Calculated properties

formula & symmetry & case & functional & lowest zone-centre optic mode frequency (negative when imaginary) [1/cm] \\
\hline
Zn$_2$SnO$_4$ & Cmmm & - & DFT-r2SCAN & 74.61 \\
Ba$_2$CuO$_3$ & Immm & - & DFT-r2SCAN & 89.15 \\
LiSr2AgO4 & P4/mmm & -1.5% uniaxial strain along [001] & AM05 & 110.4 \\
rocksalt NbC & - & +5.4% [110]/[001] shear strain & DFT-PBEsol & 537.6 \\